First-principles data

With rev-vdW-DF2//r²SCAN+rVV10, we obtain for the etch step (*O)2SiF2 + H(g) → (*O)SiF2• + *OH (H• breaking the Si-O back bond, from the O side; once the site has reacted with 1 HF) on amorphous SiO2 with a surface OH density of 4.1 nm⁻² (reactant geometry around one Si of the site: r(Si-F) = 1.57, 1.58 Å, r(Si-O) = 1.60, 1.61 Å, the 1.61 Å bond dissociates, in-plane cell area 1.45 nm²) (remark: r2SCAN+rVV10 missed its lab check on barriers; a lower path may exist; one patch of a glass that a learned potential made; one site of one small amorphous model; semilocal DFT tends to lower or remove radicals' barriers; the surface is metastable, as it has a lower form) a barrier height ΔE‡ above the adsorbed pre-reaction complex of 1.19 eV, a transition-state energy relative to the separated reactants of 1.15 eV, a ΔE‡_rev of 1.04 eV and an overall barrier height (largest energy of any state relative to any preceding state) of 1.19 eV.

Calculations on a Zn atom (neighbours O at 1.87, 1.95 and 2.19 Å; H at 1.69 Å; nearest metal Ga at 2.91 Å; 1.69 Å from the defect) at an O vacancy holding one H (charge -1; as H on metal; the missing O was bonded to 1 Ga and 3 Zn; nearest metals Zn at 2.0 Å, Ga at 2.2 Å, Zn at 2.5 Å, Zn at 2.5 Å and Zn at 2.7 Å) in reduced-density amorphous InGaZnO4 (ρ = 5.53 g cm⁻³) with LAK on r²SCAN geometries (remark: such values missed their lab check; a learned potential made the glass; it may ionize in a larger cell; metals trap two of the electrons, and in HSE06 such forms are almost never as stable as charge +1) yield a ⁶⁷Zn quadrupolar coupling constant C_Q of 23.5 MHz and an asymmetry parameter η of the electric field gradient tensor of 0.59.

Calculations on an ordered monolayer of the carboxylic acid C3H6O2 (R-COOH → RCOO* + ½ H2, R = ethyl) on clean Cu(111) with r²SCAN+rVV10 on rev-vdW-DF2 geometries (remark: not checked against measurements; a small difference, which magnifies errors) yield an energy change per molecule added on taking the packing density from 3.64 to 4.55 per nm² (negative if energy is released) of -1.1 eV and an energy change per molecule added on taking the packing density from 4.55 to 5.21 per nm² (negative if energy is released) of -0.8 eV.

Calculations on HfI4 adsorbed on amorphous HfO2 with 6.7 OH/nm² (lateral cell area: 1.19 nm²) with r²SCAN+rVV10 (remark: not checked against measurements; one patch of a glass that a learned potential made) yield an E_ads of the molecule (negative = bound) of -2.93 eV.

With PBEsol ΔSCF on r²SCAN+rVV10 geometries, we obtain for a Si atom (in Cl2Si; bonded to 2 Cl, and to O and Ru of the surface) of reacted SiHCl3 (split into Cl2Si (on O and Ru), H (on Ru) and Cl (on Ru)) on Ru(0001)-p(2×2)-O (θ = 1/4, hcp sites) (adsorbate coverage of 0.99 per nm²) (remark: not checked against measurements; other products may be lower) a Si 2p3/2 CLS after adding the surface's pre-adsorption work function (ref. Si bonded to H and 3 Cl in SiHCl3 gas) of -3.43 eV.

With B2GP-PLYP-D3(BJ)//ωB97X-D3(BJ), we obtain for gaseous SeF6 (name: selenium hexafluoride) (remark: not checked against measurements) a vertical ionisation energy (VIE) of 15.40 eV, an adiabatic ionization potential (cation consists of loosely bound fragments) of 14.33 eV, a vertical electron affinity EA_v of 1.51 eV and an anion VDE of 4.47 eV.

With HSE06 + one-dimensional multiphonon theory, we obtain for oxygen at an interstitial site neighboring a silicon vacancy in diamond cubic Si [Fd-3m, cubic] (net magnetization 0 μB (q = 0), 1 μB (q = -1)) (remark: from an extrapolated curve; such values missed their lab check badly, and real capture can be far faster) a direct multiphonon electron capture cross-section at 300 K, charge state 0 of 7.1e-15 cm², a direct multiphonon electron capture cross-section at 150 K, charge state 0 of 9.9e-15 cm², a direct multiphonon electron capture cross-section at 450 K, charge state 0 of 5.4e-15 cm², an electron trapping coefficient at 300 K via direct multiphonon emission, trap charge state 0 prior to capture of 1.5e-07 cm³/s and an Ea of the electron capture cross section around 300 K, defect initially in charge state 0 of -0.02 eV.

Calculations on the reaction HI* + O* → OH* + I* on Mo(321) with harmonic transition-state theory on r²SCAN+rVV10//rev-vdW-DF2 (remark: the same calculation in rev-vdW-DF2 missed its lab check on barriers) yield a lg(kf/s⁻¹) at 200 °C, site-normalised, unit coverages of 11.9, a lg(kf/s⁻¹) at 300 °C, site-normalised, unit coverages of 12.1, a lg(kf/s⁻¹) at 400 °C, site-normalised, unit coverages of 12.2 and a log10(k_rev/s⁻¹) at 300 °C, per site at unit coverages of -3.5.

With rev-vdW-DF2, we obtain for the PF3 adsorbate on Rh(111) (remark: this method missed its lab check on binding energies) an adsorption free energy in the harmonic approximation at 200 °C and 10 Pa of -0.54 eV, an adsorption free energy in the harmonic approximation at 300 °C and 10 Pa of -0.29 eV and an adsorption free energy in the harmonic approximation at 400 °C and 10 Pa of -0.04 eV.

Calculations on the carbon self-interstitial in 4H-SiC (polytype 4H, total charge Q = 0, local symmetry Cs) with RPBE at r²SCAN's lattice (remark: the ground state's spin is unsure) yield a bond length r(C–C) in the defect center of 1.363 Å.